| crystal | space group | system | functional | remark | result |
|---|---|---|---|---|---|
| MgAl₂SiN₄ | I-42m | conduction electrons | r2SCAN with spin–orbit coupling | - | 600 K Seebeck coefficient when doped to 1e+18 carriers per cubic centimeter -465 μV K⁻¹; 600 K Seebeck coefficient when doped to 1e+19 carriers per cubic centimeter -271 μV K⁻¹; 600 K Seebeck coefficient when doped to 1e+20 carriers per cubic centimeter -104 μV K⁻¹ |
| MgPtAu2O4 | P2/m | holes | HSE06 with spin–orbit coupling | - | 600 K Seebeck coefficient when doped to 1e+18 carriers per cubic centimeter 509 μV K⁻¹; 600 K Seebeck coefficient when doped to 1e+19 carriers per cubic centimeter 315 μV K⁻¹; 600 K Seebeck coefficient when doped to 1e+20 carriers per cubic centimeter 143 μV K⁻¹; 600 K Seebeck coefficient when doped to 1e+21 carriers per cubic centimeter 59 μV K⁻¹ |
| NaLi₂BP₂O₈ | P-1 | p-type conduction | HSE06 with spin–orbit coupling | - | 600 K Seebeck coefficient when doped to 1e+18 carriers per cubic centimeter 767 μV K⁻¹; 600 K Seebeck coefficient when doped to 1e+19 carriers per cubic centimeter 568 μV K⁻¹; 600 K Seebeck coefficient when doped to 1e+20 carriers per cubic centimeter 371 μV K⁻¹; 600 K Seebeck coefficient when doped to 1e+21 carriers per cubic centimeter 181 μV K⁻¹ |
| yttrium molybdate | Pba2 | p-type conduction | DFT-HSE06 | The holes are so heavy that they may hop rather than move in bands, which the calculation assumes | 600 K Seebeck coefficient when doped to 1e+18 carriers per cubic centimeter 863 μV K⁻¹; 600 K Seebeck coefficient when doped to 1e+19 carriers per cubic centimeter 665 μV K⁻¹; 600 K Seebeck coefficient when doped to 1e+20 carriers per cubic centimeter 466 μV K⁻¹; 600 K Seebeck coefficient when doped to 1e+21 carriers per cubic centimeter 267 μV K⁻¹ |
| thallium hexafluoroantimonate | R-3m | p-type conduction | r2SCAN with spin–orbit coupling | - | 600 K Seebeck coefficient when doped to 1e+18 carriers per cubic centimeter 808 μV K⁻¹; 600 K Seebeck coefficient when doped to 1e+19 carriers per cubic centimeter 610 μV K⁻¹; 600 K Seebeck coefficient when doped to 1e+20 carriers per cubic centimeter 411 μV K⁻¹; 600 K Seebeck coefficient when doped to 1e+21 carriers per cubic centimeter 211 μV K⁻¹ |
| SrMgF4 | Cmcm | electrons | HSE06 with spin–orbit coupling | - | 600 K Seebeck coefficient when doped to 1e+18 carriers per cubic centimeter -512 μV K⁻¹; 600 K Seebeck coefficient when doped to 1e+19 carriers per cubic centimeter -316 μV K⁻¹; 600 K Seebeck coefficient when doped to 1e+20 carriers per cubic centimeter -138 μV K⁻¹ |
| Li₂ZnSnSe₄ | Pc | p-type conduction | r2SCAN with spin–orbit coupling | - | 600 K Seebeck coefficient when doped to 1e+18 carriers per cubic centimeter 632 μV K⁻¹; 600 K Seebeck coefficient when doped to 1e+19 carriers per cubic centimeter 435 μV K⁻¹; 600 K Seebeck coefficient when doped to 1e+20 carriers per cubic centimeter 246 μV K⁻¹; 600 K Seebeck coefficient when doped to 1e+21 carriers per cubic centimeter 87 μV K⁻¹ |
| SrAl₂Se₄ | Cccm | conduction electrons | r2SCAN with spin–orbit coupling | - | 600 K Seebeck coefficient when doped to 1e+18 carriers per cubic centimeter -606 μV K⁻¹; 600 K Seebeck coefficient when doped to 1e+19 carriers per cubic centimeter -411 μV K⁻¹; 600 K Seebeck coefficient when doped to 1e+20 carriers per cubic centimeter -232 μV K⁻¹; 600 K Seebeck coefficient when doped to 1e+21 carriers per cubic centimeter -91 μV K⁻¹ |
| SrCa₄O₅ | C2/m | conduction electrons | HSE06 with spin–orbit coupling | - | 600 K Seebeck coefficient when doped to 1e+18 carriers per cubic centimeter -614 μV K⁻¹; 600 K Seebeck coefficient when doped to 1e+19 carriers per cubic centimeter -416 μV K⁻¹; 600 K Seebeck coefficient when doped to 1e+20 carriers per cubic centimeter -225 μV K⁻¹; 600 K Seebeck coefficient when doped to 1e+21 carriers per cubic centimeter -76 μV K⁻¹ |
| BaS₄O₁₃ | C2/c | conduction electrons | HSE06 with spin–orbit coupling | - | 600 K Seebeck coefficient when doped to 1e+18 carriers per cubic centimeter -551 μV K⁻¹; 600 K Seebeck coefficient when doped to 1e+19 carriers per cubic centimeter -354 μV K⁻¹; 600 K Seebeck coefficient when doped to 1e+20 carriers per cubic centimeter -169 μV K⁻¹; 600 K Seebeck coefficient when doped to 1e+21 carriers per cubic centimeter -36 μV K⁻¹ |
| Ca2ZnO3 | Immm | electrons | HSE06 with spin–orbit coupling | - | 600 K Seebeck coefficient when doped to 1e+18 carriers per cubic centimeter -456 μV K⁻¹; 600 K Seebeck coefficient when doped to 1e+19 carriers per cubic centimeter -263 μV K⁻¹; 600 K Seebeck coefficient when doped to 1e+20 carriers per cubic centimeter -99 μV K⁻¹ |
| SrLa₂WO₇ | P2₁/c | p-type conduction | HSE06 with spin–orbit coupling | The holes are so heavy that they may hop rather than move in bands, which the calculation assumes | 600 K Seebeck coefficient when doped to 1e+18 carriers per cubic centimeter 786 μV K⁻¹; 600 K Seebeck coefficient when doped to 1e+19 carriers per cubic centimeter 588 μV K⁻¹; 600 K Seebeck coefficient when doped to 1e+20 carriers per cubic centimeter 389 μV K⁻¹; 600 K Seebeck coefficient when doped to 1e+21 carriers per cubic centimeter 193 μV K⁻¹ |
| Ba₄Hf₃O₁₀ | I4/mmm | p-type conduction | r2SCAN with spin–orbit coupling | - | 600 K Seebeck coefficient when doped to 1e+18 carriers per cubic centimeter 831 μV K⁻¹; 600 K Seebeck coefficient when doped to 1e+19 carriers per cubic centimeter 633 μV K⁻¹; 600 K Seebeck coefficient when doped to 1e+20 carriers per cubic centimeter 434 μV K⁻¹; 600 K Seebeck coefficient when doped to 1e+21 carriers per cubic centimeter 235 μV K⁻¹ |
| Bi₃O₄Cl | C2/c | conduction electrons | r2SCAN with spin–orbit coupling | - | 600 K Seebeck coefficient when doped to 1e+18 carriers per cubic centimeter -556 μV K⁻¹; 600 K Seebeck coefficient when doped to 1e+19 carriers per cubic centimeter -360 μV K⁻¹; 600 K Seebeck coefficient when doped to 1e+20 carriers per cubic centimeter -180 μV K⁻¹; 600 K Seebeck coefficient when doped to 1e+21 carriers per cubic centimeter -60 μV K⁻¹ |
| AgBiP₂S₆ | P-1 | p-type conduction | r2SCAN with spin–orbit coupling | The undoped crystal's own electrons and holes change the coefficient by 10 μV/K or more up to 10¹⁸ per cm³ at 900 K, and the second set's often at heavier doping and lower temperature too. Those values hang on the gap, and on giving electrons and holes the same relaxation time. r2SCAN usually makes a gap too narrow. HSE06 gives these bands a gap of 1.56 eV | 600 K Seebeck coefficient when doped to 1e+18 carriers per cubic centimeter 678 μV K⁻¹; 600 K Seebeck coefficient when doped to 1e+19 carriers per cubic centimeter 480 μV K⁻¹; 600 K Seebeck coefficient when doped to 1e+20 carriers per cubic centimeter 282 μV K⁻¹; 600 K Seebeck coefficient when doped to 1e+21 carriers per cubic centimeter 88 μV K⁻¹ |
| NaScSi₂O₆ | C2/c | p-type conduction | HSE06 with spin–orbit coupling | - | 600 K Seebeck coefficient when doped to 1e+18 carriers per cubic centimeter 724 μV K⁻¹; 600 K Seebeck coefficient when doped to 1e+19 carriers per cubic centimeter 526 μV K⁻¹; 600 K Seebeck coefficient when doped to 1e+20 carriers per cubic centimeter 332 μV K⁻¹; 600 K Seebeck coefficient when doped to 1e+21 carriers per cubic centimeter 164 μV K⁻¹ |
| HgAl2Se4 | Fd-3m | holes | HSE06 with spin–orbit coupling | - | 600 K Seebeck coefficient when doped to 1e+18 carriers per cubic centimeter 692 μV K⁻¹; 600 K Seebeck coefficient when doped to 1e+19 carriers per cubic centimeter 494 μV K⁻¹; 600 K Seebeck coefficient when doped to 1e+20 carriers per cubic centimeter 299 μV K⁻¹; 600 K Seebeck coefficient when doped to 1e+21 carriers per cubic centimeter 117 μV K⁻¹ |
| Ba₂WO₃F₄ | Cc | conduction electrons | HSE06 with spin–orbit coupling | - | 600 K Seebeck coefficient when doped to 1e+18 carriers per cubic centimeter -748 μV K⁻¹; 600 K Seebeck coefficient when doped to 1e+19 carriers per cubic centimeter -549 μV K⁻¹; 600 K Seebeck coefficient when doped to 1e+20 carriers per cubic centimeter -350 μV K⁻¹; 600 K Seebeck coefficient when doped to 1e+21 carriers per cubic centimeter -144 μV K⁻¹ |
| RuSbAs | Pmn2₁ | conduction electrons | r2SCAN with spin–orbit coupling | The undoped crystal's own electrons and holes change the coefficient by 10 μV/K or more up to 10¹⁹ per cm³ at 600 K and up to 10²⁰ at 900 K, and the second set's often at heavier doping and lower temperature too. Those values, of which some even have their sign reversed, hang on the gap, and on giving electrons and holes the same relaxation time. r2SCAN usually makes a gap too narrow. HSE06 gives these bands a gap of 0.72 eV | 600 K Seebeck coefficient when doped to 1e+18 carriers per cubic centimeter 4 μV K⁻¹; 600 K Seebeck coefficient when doped to 1e+19 carriers per cubic centimeter -296 μV K⁻¹; 600 K Seebeck coefficient when doped to 1e+20 carriers per cubic centimeter -240 μV K⁻¹; 600 K Seebeck coefficient when doped to 1e+21 carriers per cubic centimeter -98 μV K⁻¹ |
| Tl₂PbZrSe₄ | C2/c | conduction electrons | HSE06 with spin–orbit coupling | - | 600 K Seebeck coefficient when doped to 1e+18 carriers per cubic centimeter -456 μV K⁻¹; 600 K Seebeck coefficient when doped to 1e+19 carriers per cubic centimeter -263 μV K⁻¹; 600 K Seebeck coefficient when doped to 1e+20 carriers per cubic centimeter -111 μV K⁻¹; 600 K Seebeck coefficient when doped to 1e+21 carriers per cubic centimeter -39 μV K⁻¹ |
| PdGeS | Pca2₁ | conduction electrons | r2SCAN with spin–orbit coupling | The undoped crystal's own electrons and holes change the coefficient by 10 μV/K or more up to 10¹⁹ per cm³ at 600 K and up to 10²⁰ at 900 K, and the second set's often at heavier doping and lower temperature too. Those values hang on the gap, and on giving electrons and holes the same relaxation time. r2SCAN usually makes a gap too narrow. HSE06 gives these bands a gap of 0.46 eV | 600 K Seebeck coefficient when doped to 1e+18 carriers per cubic centimeter -163 μV K⁻¹; 600 K Seebeck coefficient when doped to 1e+19 carriers per cubic centimeter -255 μV K⁻¹; 600 K Seebeck coefficient when doped to 1e+20 carriers per cubic centimeter -141 μV K⁻¹; 600 K Seebeck coefficient when doped to 1e+21 carriers per cubic centimeter -70 μV K⁻¹ |
| Cu₂CdSiTe₂Se₂ | Fmm2 | conduction electrons | HSE06 with spin–orbit coupling | - | 600 K Seebeck coefficient when doped to 1e+18 carriers per cubic centimeter -430 μV K⁻¹; 600 K Seebeck coefficient when doped to 1e+19 carriers per cubic centimeter -241 μV K⁻¹; 600 K Seebeck coefficient when doped to 1e+20 carriers per cubic centimeter -94 μV K⁻¹ |
| double perovskite Ba2YSbO6 | Fm-3m | electrons | r2SCAN with spin–orbit coupling | - | 600 K Seebeck coefficient when doped to 1e+18 carriers per cubic centimeter -528 μV K⁻¹; 600 K Seebeck coefficient when doped to 1e+19 carriers per cubic centimeter -336 μV K⁻¹; 600 K Seebeck coefficient when doped to 1e+20 carriers per cubic centimeter -185 μV K⁻¹; 600 K Seebeck coefficient when doped to 1e+21 carriers per cubic centimeter -78 μV K⁻¹ |
| Mg₂CdTeSe₂ | Cmc2₁ | conduction electrons | HSE06 with spin–orbit coupling | - | 600 K Seebeck coefficient when doped to 1e+18 carriers per cubic centimeter -366 μV K⁻¹; 600 K Seebeck coefficient when doped to 1e+19 carriers per cubic centimeter -180 μV K⁻¹; 600 K Seebeck coefficient when doped to 1e+20 carriers per cubic centimeter -55 μV K⁻¹ |
| YCuPb | P6₃mc | p-type conduction | r2SCAN with spin–orbit coupling | The undoped crystal's own electrons and holes change the coefficient by 10 μV/K or more up to 10²⁰ per cm³ at 300 K, up to 10²⁰ at 600 K and up to 10²¹ at 900 K, and the second set's often at heavier doping and lower temperature too. Those values, of which some even have their sign reversed, hang on the overlap, and on giving electrons and holes the same relaxation time. r2SCAN can close a real gap. HSE06 gives these bands no gap | 600 K Seebeck coefficient when doped to 1e+18 carriers per cubic centimeter -29 μV K⁻¹; 600 K Seebeck coefficient when doped to 1e+19 carriers per cubic centimeter -29 μV K⁻¹; 600 K Seebeck coefficient when doped to 1e+20 carriers per cubic centimeter -28 μV K⁻¹; 600 K Seebeck coefficient when doped to 1e+21 carriers per cubic centimeter 16 μV K⁻¹ |
| lead(IV) sulfide | I4/mcm | p-type conduction | r2SCAN with spin–orbit coupling | The undoped crystal's own electrons and holes change the coefficient by 10 μV/K or more up to 10¹⁸ per cm³ at 300 K, up to 10¹⁹ at 600 K and up to 10¹⁹ at 900 K, and the second set's often at heavier doping and lower temperature too. Those values, of which some even have their sign reversed, hang on the gap, and on giving electrons and holes the same relaxation time. r2SCAN usually makes a gap too narrow. HSE06 gives these bands a gap of 0.25 eV | 600 K Seebeck coefficient when doped to 1e+18 carriers per cubic centimeter -33 μV K⁻¹; 600 K Seebeck coefficient when doped to 1e+19 carriers per cubic centimeter 68 μV K⁻¹; 600 K Seebeck coefficient when doped to 1e+20 carriers per cubic centimeter 74 μV K⁻¹ |
| K2AgSb | Cmcm | holes | r2SCAN with spin–orbit coupling | The undoped crystal's own electrons and holes change the coefficient by 10 μV/K or more up to 10¹⁸ per cm³ at 900 K, and the second set's often at heavier doping and lower temperature too. Those values hang on the gap, and on giving electrons and holes the same relaxation time. r2SCAN usually makes a gap too narrow. HSE06 gives these bands a gap of 1.67 eV | 600 K Seebeck coefficient when doped to 1e+18 carriers per cubic centimeter 752 μV K⁻¹; 600 K Seebeck coefficient when doped to 1e+19 carriers per cubic centimeter 554 μV K⁻¹; 600 K Seebeck coefficient when doped to 1e+20 carriers per cubic centimeter 360 μV K⁻¹; 600 K Seebeck coefficient when doped to 1e+21 carriers per cubic centimeter 182 μV K⁻¹ |
| CsCl-type TiBe | - | conduction electrons | r2SCAN with spin–orbit coupling | The undoped crystal's own electrons and holes change the coefficient by 10 μV/K or more up to 10²¹ per cm³ at 300 K, up to 10²¹ at 600 K and up to 10²¹ at 900 K, and the second set's often at heavier doping and lower temperature too. Those values, of which some even have their sign reversed, hang on the overlap, and on giving electrons and holes the same relaxation time. HSE06 gives these bands no gap | 600 K Seebeck coefficient when doped to 1e+18 carriers per cubic centimeter 29 μV K⁻¹; 600 K Seebeck coefficient when doped to 1e+19 carriers per cubic centimeter 28 μV K⁻¹; 600 K Seebeck coefficient when doped to 1e+20 carriers per cubic centimeter 27 μV K⁻¹; 600 K Seebeck coefficient when doped to 1e+21 carriers per cubic centimeter 8 μV K⁻¹ |
| Mg2HgZnSe4 | I-42m | holes | HSE06 with spin–orbit coupling | - | 600 K Seebeck coefficient when doped to 1e+18 carriers per cubic centimeter 643 μV K⁻¹; 600 K Seebeck coefficient when doped to 1e+19 carriers per cubic centimeter 445 μV K⁻¹; 600 K Seebeck coefficient when doped to 1e+20 carriers per cubic centimeter 255 μV K⁻¹; 600 K Seebeck coefficient when doped to 1e+21 carriers per cubic centimeter 107 μV K⁻¹ |
| cinnabar mercury telluride | - | p-type conduction | HSE06 with spin–orbit coupling | - | 600 K Seebeck coefficient when doped to 1e+18 carriers per cubic centimeter 619 μV K⁻¹; 600 K Seebeck coefficient when doped to 1e+19 carriers per cubic centimeter 422 μV K⁻¹; 600 K Seebeck coefficient when doped to 1e+20 carriers per cubic centimeter 226 μV K⁻¹; 600 K Seebeck coefficient when doped to 1e+21 carriers per cubic centimeter 77 μV K⁻¹ |
| silicon oxide phosphate | R-3 | conduction electrons | r2SCAN with spin–orbit coupling | - | 600 K Seebeck coefficient when doped to 1e+18 carriers per cubic centimeter -506 μV K⁻¹; 600 K Seebeck coefficient when doped to 1e+19 carriers per cubic centimeter -310 μV K⁻¹; 600 K Seebeck coefficient when doped to 1e+20 carriers per cubic centimeter -133 μV K⁻¹ |
| CuAu-ordered CuInS2 | P-4m2 | electrons | r2SCAN with spin–orbit coupling | The undoped crystal's own electrons and holes change the coefficient by 10 μV/K or more up to 10¹⁸ per cm³ at 600 K and up to 10¹⁹ at 900 K, and the second set's often at heavier doping and lower temperature too. Those values hang on the gap, and on giving electrons and holes the same relaxation time. r2SCAN usually makes a gap too narrow. HSE06 gives these bands a gap of 1.12 eV | 600 K Seebeck coefficient when doped to 1e+18 carriers per cubic centimeter -207 μV K⁻¹; 600 K Seebeck coefficient when doped to 1e+19 carriers per cubic centimeter -133 μV K⁻¹; 600 K Seebeck coefficient when doped to 1e+20 carriers per cubic centimeter -52 μV K⁻¹ |